Computed values

ordered Ga0.25Al0.75P0.25Sb0.75 in Cm by DFT (r2SCAN) -> effective mass of electrons 0.13 mₑ
Y2AsPO8 in I-4m2 by DFT (LDA) -> effective mass of electrons 0.71 mₑ
ordered Sn0.25Ge0.25Si0.5O2 in Pm by rSCAN -> effective mass of electrons 0.36 mₑ
Al4As3Sb in Pmm2 by DFT (r2SCAN) -> effective mass of electrons 0.25 mₑ
trisodium antimonate (Na3SbO4) in P2/c by LAK -> effective mass of electrons 0.39 mₑ
Al2PAs in Pmn21 by SCAN (remark: doubtful) -> effective mass of electrons 0.32 mₑ
RbAuI3 in C2/m by DFT (r2SCAN) -> effective mass of electrons 0.33 mₑ
InBiTaSbO8 in Cm by DFT-PBEsol (remark: doubtful) -> effective mass of electrons 1.24 mₑ